First-principles data

compound, space group, case, method, remark, result
amorphous HfO2 with 6.7 OH per nm², -, "reaction O-H* + MoCl5 → O-MoCl4* + HCl at a full inhibitor layer of acetic acid (bound by AcOH + OH* → C2H3O2* + H2O; 6.7 per nm²), less one molecule per cell,, 1.19 nm² cell, gas at 10 Pa", transition-state theory on HSE06-D3(BJ)//r2SCAN+rVV10, "not checked against measurements; a surface atom is drawn up, over an unknown barrier; from a constrained structure, not a true saddle; one patch of a glass that a learned potential made; with estimated vibrations", Arrhenius activation energy of the reaction from the adsorbed state (400 °C) 3.08 eV; log10 of the rate constant of the reaction from the adsorbed state in s⁻¹ (400 °C) -9.8; log10 of the reaction probability per collision (400 °C) -18.0
Ru, P6_3/mmc, "Zn_Ru at the prismatic ⟨a⟩ edge dislocation, b = 1/3⟨11-20⟩, line direction [0001], slip plane (1-100), one defect per 8.5 Å of dislocation line", RPBE on PBEsol geometries, the same calculation in r2SCAN missed its lab check in other metals, binding energy to the dislocation (positive if they attract) 1.09 eV
clean (110) surface of molybdenum, -, "reaction MoOCl4 → MoCl4* + O*, 1.12 nm² supercell", r2SCAN+rVV10, a structure isn't fully relaxed; an unconfirmed saddle, Bader charge of the reacting O atom at the transition state -1.11 e
self-trapped holes (a peroxide at charge +2) in amorphous InGaZnO4 of low density (5.24 g/cm³), -, "on atoms within a few Å of an O site at the top of the valence band, originally bonded to Ga at 1.88 Å, Zn at 1.90 Å, In at 2.06 Å", DFT-r2SCAN, "a learned potential made the glass; not checked against measurements, and a related check on crystals missed; a single hole may be bound too weakly; one site in one model; the holes would rather be in the valence band", transition level below conduction band (+2/+1) 1.51 eV; transition level below conduction band (+1/0) 1.37 eV; transition level above valence band (+2/+1) -0.26 eV; transition level above valence band (+1/0) -0.12 eV